DFT results

Calculations on the As-vacancy pair (As_{Ga}–V_{Ga}) in cubic GaAs (charge -2, spin 1/2, about Cs symmetry, nucleus: As with 3 Ga at 2.43 to 2.44 Å, 7.84 Å from the atom with the most spin) with PBEsol on HSE06 geometries (remark: rough, as it's sensitive to the k-mesh) yield a quadrupole coupling constant e²qQ/h of ⁷⁵As of -22.6 MHz.